DFT results

Compound & Symmetry & Method & Largest local moment [μ_B] & Spontaneous magnetization [T] \\
\hline
Li3Tl2CuFe2Se6 & P2 & r2SCAN & 3.32 & 0.00 \\
KFePdF6 & P4mm & HSE06 & 3.98 & 0.00 \\